1. WRh2Co, (100)-oriented slab, approximately 8 Å in thickness, {0001}-oriented with respect to the parent hexagonal axes: PBEsol+DMFT largest lasting moment of a d shell in the paramagnet 0.627 μB, largest instantaneous moment of a d shell 1.574 μB, mass enhancement of the quasiparticles 1.586
2. HfMo2CrN4 (Pm): PBEsol+DMFT largest lasting moment of a d shell in the paramagnet 2.486 μB, largest instantaneous moment of a d shell 2.817 μB
3. Sc2MnGe2 (P4/mbm): PBEsol+DMFT (remark: not the ground state) largest lasting moment of a d shell in the paramagnet 3.194 μB, largest instantaneous moment of a d shell 3.417 μB
4. Ti2Ta2C3 (P-1): PBEsol+DMFT largest lasting moment of a d shell in the paramagnet 0.068 μB, largest instantaneous moment of a d shell 1.535 μB, mass enhancement of the quasiparticles 1.065
5. TiW2Al5 (P4/mmm): PBEsol+DMFT largest lasting moment of a d shell in the paramagnet 0.173 μB, largest instantaneous moment of a d shell 1.581 μB
6. Hf2ZrNbS8 (P3m1), N substituting for S (site 1 of 8), 1 in 24: PBEsol+DMFT largest lasting moment of a d shell in the paramagnet 0.264 μB, largest instantaneous moment of a d shell 1.687 μB
7. Y3MnAl3Si2(10-10) (P-62m), t_film = 11.8 Å: PBEsol+DMFT (remark: not the ground state) largest lasting moment of a d shell in the paramagnet 2.549 μB, largest instantaneous moment of a d shell 2.931 μB
8. ZrPdAg(110) (I4mm), t_film = 4.9 Å: PBEsol+DMFT largest lasting moment of a d shell in the paramagnet 0.000 μB, largest instantaneous moment of a d shell 0.778 μB, mass enhancement of the quasiparticles 1.004
9. Sc2VRh5B2 (P4/mbm): PBEsol+DMFT largest lasting moment of a d shell in the paramagnet 1.077 μB, largest instantaneous moment of a d shell 2.059 μB
10. Fe2CoNiPt2 (Amm2): PBEsol+DMFT largest lasting moment of a d shell in the paramagnet 2.688 μB, largest instantaneous moment of a d shell 2.861 μB
11. Fe8Ga(110) (I4/mmm), t_film = 6.0 Å: PBEsol+DMFT largest lasting moment of a d shell in the paramagnet 2.418 μB, largest instantaneous moment of a d shell 2.683 μB
12. 2H-niobium disulfide: PBEsol+DMFT largest lasting moment of a d shell in the paramagnet 0.249 μB, largest instantaneous moment of a d shell 1.692 μB
13. VFe3 (Fmmm): PBEsol+DMFT largest lasting moment of a d shell in the paramagnet 1.144 μB, largest instantaneous moment of a d shell 2.086 μB, mass enhancement of the quasiparticles 2.382
14. MoVS3Te (P-6m2), rhenium at the molybdenum position (Re_Mo) (next to 6 S), 1 of 6 replaced: PBEsol+DMFT largest lasting moment of a d shell in the paramagnet 0.529 μB, largest instantaneous moment of a d shell 1.843 μB
15. CaMnOS(100) (Cmc21), t_film = 9.4 Å: PBEsol+DMFT (remark: not the ground state) largest lasting moment of a d shell in the paramagnet 4.809 μB, largest instantaneous moment of a d shell 4.829 μB
16. Ba2MnO3 (C2/c), fluorine at the oxygen position (FO) (site 2 of 4), 1 of 12 replaced: PBEsol+DMFT (remark: not the ground state) largest lasting moment of a d shell in the paramagnet 4.759 μB, largest instantaneous moment of a d shell 4.784 μB